[transition-state theory on rev-vdW-DF2//r²SCAN+rVV10] OH-terminated amorphous SiO2 (4.1 OH nm⁻²), reaction O-H* + AsH3 → O-AsH2* + H2, 1.45 nm² supercell, gas pressure 10 Pa (remark: this method missed its lab check on sticking probabilities; one patch of a glass that a learned potential made; the slab has a lower form; with estimated vibrations): log10 of the net rate per site in s⁻¹, ignoring competing reactions (150 °C) = -24.2, log10 of the net rate per site in s⁻¹, ignoring competing reactions (250 °C) = -19.3, log10 of the net rate per site in s⁻¹, ignoring competing reactions (350 °C) = -15.9, log10 of the net rate per site in s⁻¹, ignoring competing reactions (450 °C) = -13.5